Simulation summary

amorphous Cu50Zr50 with one added W atom, relaxed from the largest voids, mean over sites by r2SCAN (remark: a learned potential made the glass) -> magnetic moment of W (at rest) 0 μB, distance from W to its nearest atom (at rest) 2.56 Å
CuAl2 (#140), W_Al, θ phase structure, 96-site supercell by r2SCAN -> magnetic moment of W 0.00 μB